Calculated properties

LiNbO3-type MgGeO₃; r²SCAN+rVV10; formation energy: -2.35 eV/atom; vs experiment: MgGeO3 (phase not stated): formation enthalpy -1208.3 kJ/mol (298 K)
rhombohedral Ra4 Te3 (space group R-3m, No. 166); DFT (r2SCAN); formation energy: -1.65 eV/atom
tetragonal Ge1 K1 Ni1 (space group P4/nmm, No. 129); r²SCAN+rVV10; formation energy: -0.16 eV/atom
rhombohedral Ba3 Hf2 La1 O12 Zr2 (space group R-3, No. 148); DFT (r2SCAN); formation energy: -3.57 eV/atom
orthorhombic As1 La2 Pt2 Si1 (space group Imm2, No. 44); DFT (r2SCAN); formation energy: -1.38 eV/atom
rhombohedral Al1 Na1 P2 Sn1 (space group R3m, No. 160); r²SCAN+rVV10; formation energy: -0.51 eV/atom
rhombohedral Ge2 I2 Te1 (space group R-3m, No. 166); rev-vdW-DF2; formation energy: -0.23 eV/atom
orthorhombic Cd14 Se16 Sn1 (space group Pma2, No. 28); r²SCAN+rVV10; formation energy: -0.69 eV/atom
TcSn15Ge31Si16S (space group P1); DFT (r2SCAN); formation energy: 0.08 eV/atom
cubic Ba1 Bi1 Pb6 (space group Fm-3m, No. 225); r²SCAN+rVV10; formation energy: -0.16 eV/atom
cubic Co3 Fe1 Sn2 Ti2 (space group Pn-3m, No. 224); DFT (r2SCAN); formation energy: -0.29 eV/atom
rhombohedral Al1 K1 N4 Ti2 (space group R-3m, No. 166); r²SCAN+rVV10; formation energy: -1.46 eV/atom